Computed values

PBEsol gives B1 CdO a longitudinal speed of sound in a polycrystal of 5.090 km/s, a transverse speed of sound in a polycrystal of 2.450 km/s and an elastic Debye temperature of 348.4 K. Experiment gives it a Debye temperature of 415 K (cubic).

MACE-MPA-0 (machine-learned potential) predicts that V$_{2}$CrFe in Fm-3m, cubic (fixed V$_{2}$MoFe cell) has a longitudinal speed of sound in a polycrystal of 6.071 km/s, a transverse speed of sound in a polycrystal of 3.467 km/s and an elastic Debye temperature of 484.8 K.

PBEsol predicts that Mn$_{3}$Ir$_{4}$Ga in Pmmm, orthorhombic (remark: doubtful) has a longitudinal speed of sound in a polycrystal of 5.258 km/s, a transverse speed of sound in a polycrystal of 2.929 km/s and an elastic Debye temperature of 410.8 K.

MACE-MPA-0 (machine-learned potential) gives TiVCo$_{4}$ in F-43m, cubic a longitudinal speed of sound in a polycrystal of 5.734 km/s, a transverse speed of sound in a polycrystal of 2.840 km/s and an elastic Debye temperature of 412.0 K.